Simulation summary

We ran hybrid DFT (HSE06) on CuGeAsTe (Pca2_1) and found that its energy of formation is -0.1 eV per atom. When SrAs2O6 (P6_3/mcm) is calculated with hybrid DFT (HSE06), the calculated least direct gap is 5.97 eV, the calculated band gap with spin-orbit coupling is 5.69 eV, the density is 4.97 g/cm³ and the energy above competing phases is -81 meV/atom. When thorite (thorium silicate) is calculated with hybrid DFT (HSE06), the calculated band gap is 6.9 eV. When silver sulfide (Ag2S3) (Fdd2) is calculated with PBEsol, with the gap widened to HSE06's, the electronic permittivity with the gap widened to HSE06's is 5.5 and the static permittivity with the gap widened to HSE06's is 7.9. We ran r2SCAN+rVV10 on magnesium aluminum selenide (Mg3Al2Se6) (R-3m) and found that its volume is 23 Å³ per atom. When the (01-12) surface of HfTaN (P3m1) is calculated with DFT (PBEsol), the surface energy is 2.8 J/m². When Gd3CdAlS7 (P63) is calculated with DFT (r2SCAN), the bulk modulus is 59 GPa. When Sr2CN2F2 (P-3m1) is calculated with hybrid DFT (HSE06), the volume is 17 Å³ per atom. We ran DFT (r2SCAN) on NaCl-type lanthanum monosulfide and found that its net moment is 0.0 μB per atom. We ran r2SCAN, averaged at 300 K, over all directions on SnLi2GeS4 (I-42m) and found that its mean hole mass is 0.68 mₑ. We ran optB86b-vdW on BaGa intermetallic (R-3m) and found that its energy of formation is -0.4 eV per atom. When copper nickel vanadium oxide (CuNiV4O12) (P-1) (temperature: 600) is calculated with r2SCAN+U, the share of the heat-carrying phonons' scattering that is by four-phonon collisions at 600 K by the Boltzmann equation in r2SCAN+U is 16.2 % and the free path beyond which half of the heat is carried at 600 K by the Boltzmann equation in r2SCAN+U is 2.0 nm. We ran r2SCAN+rVV10 on TiRuSi (Pnma) and found that its shear modulus is 85 GPa and its Young's modulus is 223 GPa. We ran PBEsol, harmonic on vanadium nitride (V3N2) (R-3c) and found that its lowest optical phonon at Γ (negative if imaginary) by PBEsol is 221 cm⁻¹, its highest phonon at Γ without the LO shift by PBEsol is 663 cm⁻¹, its lowest phonon among the waves that double the cell (negative if imaginary) by PBEsol is 156 cm⁻¹, its most imaginary phonon (negative, or 0 if there is none) by PBEsol is 0 cm⁻¹, its top of the phonon spectrum by PBEsol is 671 cm⁻¹ and its mean phonon frequency by PBEsol is 403 cm⁻¹. When the (2-10) surface of Sr6Nb2O11 (P1) is calculated with DFT (r2SCAN), the surface energy is 1.0 J/m². When Zr3Te (I-4) is calculated with DFT (r2SCAN), the resistivity times mean free path is 44.4 10⁻¹⁶ Ω m², the resistivity times mean free path, along the best axis is 40.8 10⁻¹⁶ Ω m², the resistivity times mean free path, along the worst axis is 53.6 10⁻¹⁶ Ω m² and the spin polarisation of the current, negative for the minority spin is 0.00 %. We ran G0W0 from r2SCAN on Nb2GaC MAX phase (P63/mmc) and found that its lifetime of electrons at 2 eV by G0W0 is 7.6 fs, its inelastic mean free path of electrons at 2 eV by G0W0 is 2.6 nm, its inelastic mean free path of electrons at 5 eV by G0W0 is 0.8 nm, its lifetime of holes at 2 eV by G0W0 is 9.5 fs and its inelastic mean free path of holes at 2 eV by G0W0 is 2.9 nm. When Cu2SiTe3 (Cc) is calculated with strained cells' levels (r2SCAN, without spin-orbit coupling), the electrons' deformation potential is 4.3 eV. We ran perturbation theory (r2SCAN) on Zn3TeSe2 (Cc) (temperature: 900, bands: hse06, carriers: holes, doping: 19) and found that its electronic permittivity, as AMSET was given it is 7.0. We ran DFT (r2SCAN) on Ca2FeN2 (C2/m) and found that its magnetisation is 0.00 T and its lead of parallel spins over the best other order is -344 meV per magnetic atom. We ran r2SCAN+rVV10 on the (221) surface of Ta2MnB2 (P4/mbm) and found that its surface energy is 3.7 J/m². We ran DFT (r2SCAN) on Sr3GeO (Pnma) and found that its net moment is 0.0 μB per atom. We ran DFT (r2SCAN) on the (103) surface of actinium gold oxide (Ac2AuO2) (I4/mmm) and found that its surface energy is 0.6 J/m². When terbium iron silicide (TbFeSi) (P4/nmm) is calculated with r2SCAN+DMFT at 600 K with a fixed double counting (remark: 4f levels left out), the daylight transmittance of a metal's 10 nm film by DMFT is 35 %, the paramagnet's gap in DMFT's optics is 0.0 eV, the weight of the conductivity under 0.5 eV by DMFT, as a share of the bands' is 94 %, the absorption coefficient at 5000 nm by DMFT is 23.9 per μm, the reflectance at 5000 nm by DMFT is 81 % and the solar absorptance of a flat surface by DMFT is 48.7 %. We ran r2SCAN+rVV10 on the (100) surface of indium monotelluride (InTe) (Pm-3m) (remark: perhaps lowered by a distortion) and found that its surface energy is 0.2 J/m². When LaOSe (Cmce) is calculated with HSE06+D3, the calculated least direct gap is 2.33 eV, the calculated band gap with spin-orbit coupling is 1.39 eV, the density is 6.47 g/cm³ and the energy above competing phases is 8 meV/atom. When the (0001) surface of yttrium ruthenium oxide (YRu2O6) (P-31m) is calculated with DFT (r2SCAN) (remark: may be polar), the surface energy is 1.4 J/m². When a defect zinc blende Si3P4(111) slab is calculated with DFT (r2SCAN) (remark: may be polar), the surface energy is 1.0 J/m². We ran DFT (r2SCAN) on Sr2Sn intermetallic (Pnma) and found that its density is 4.25 g/cm³, its energy above competing phases is -65 meV/atom and its cohesive energy is 3.04 eV/atom. Measurements on it find a density of 4.29 g/cm³ (NiSiTi type, X-ray diffraction). We ran strained cells' levels (r2SCAN, without spin-orbit coupling) on magnesium mercury selenide (MgHg2Se3) (Imm2) and found that its holes' deformation potential is 1.6 eV. When Y4Ni3Ir intermetallic (Pmm2) is calculated with DFT (r2SCAN), the root-mean-square Fermi velocity is 3.74 10⁵ m/s, the plasma frequency along a is 3.94 eV, the plasma frequency along b is 4.22 eV and the plasma frequency along c is 2.38 eV. We ran DFT (r2SCAN) on the (11-2) surface of bismuth rhodium oxide (Bi5Rh2O12) (C2/m) (remark: perhaps lowered by a distortion) and found that its surface energy is 0.5 J/m².